DFT-PBEsol run on KNaLiLaI6 (R3) finished: G_H = 4.61 GPa, E_VRH = 12.42 GPa, elastic stiffness c11 = 21.33 GPa, elastic stiffness c12 = 12.70 GPa, elastic stiffness c13 = 9.61 GPa, elastic stiffness c33 = 17.53 GPa
DFT-HSE06 run on KCd4As3 (R-3m) finished: electronic DOS in a window of about ±0.4 eV centered on the Fermi energy = 0.038 states/eV per atom
optB88-vdW run on IrGe4 (P3121), ruthenium substituting for iridium, 1 in 6 finished: electronic DOS in a window of about ±0.4 eV centered on the Fermi energy = 0.261 states/eV per atom
EAM (force field) run on FeCoNi2 (Pm) (remark: doubtful: it relaxed to a cell whose proportions differ from the given one's by over 8%) finished: volume = 11 Å^3/atom
PBEsol+D3(BJ) run on Cs2CaCdI6 (P-3m1), (10-10) surface plane, 14.3 Å film (remark: doubtful: it includes the strain energy of another functional's geometry) finished: surface energy per unit area = 0.2 J/m2
PET-OMAD-S (machine-learned potential) run on Cu2Ga4P2Se3S (C2) finished: volume = 20 Å^3/atom
rVV10 run on Zr2TiS4Se2 (Cm), atomically thin sheet, 1 layer finished: IP = 6.0 eV
optPBE-vdW run on La5Sn3Br (P63/mcm), neutral bromine vacancy, 36-atom cell, from the pure elements (remark: doubtful: it includes the strain energy of another functional's geometry) finished: defect formation energy = 3.6 eV
DFT-HSE06 run on RbGdTe4 (P4/nbm), (100) surface plane, 6.8 Å film finished: electron affinity χ = 3.7 eV
PBEsol+DMFT run on Ir3Co (I4/mmm) finished: largest local d moment surviving at long times in the paramagnet = 0.589 μ_B, highest instantaneous on-site magnetic moment of the d electrons = 1.597 μ_B, m*/m_band = 1.383
HISS+SOC run on Cs5HBr4 (I4/mmm), (110) surface plane, 10.7 Å film (remark: doubtful: it includes the strain energy of another functional's geometry) finished: surface energy per unit area = 0.1 J/m2
DFT (LDA) run on Ta3NbP4 (Imm2) finished: electronic DOS in a window of about ±0.2 eV centered on the Fermi energy = 0.183 states/eV per atom
MACE-MPA-0 (machine-learned potential) run on Ta5Mo2 (I4/mmm), (001) surface plane, 11.4 Å film finished: surface energy per unit area = 2.8 J/m2
DFT-HSE06 run on Sc4In3AlN8 (R3m), hafnium substituting for scandium (site 1 of 4), 8.33% Hf (remark: doubtful: the k-mesh, or the interpolation on it, may be too coarse) finished: calculated largest E_g near the Fermi energy = 2.004 eV
DFT-PBEsol run on Ba2Ca2Ag4TeS3F4 (I4mm) finished: mixing enthalpy with respect to P4mm BaCaAg2Te2F2 and P4mm BaCaAg2S2F2 = 26.02 meV/atom
DFT-r2SCAN run on Y4Ag (I4/mmm), (101) surface plane, 6.9 Å film finished: electronic DOS in a window of about ±0.2 eV centered on the Fermi energy = 1.544 states/eV per atom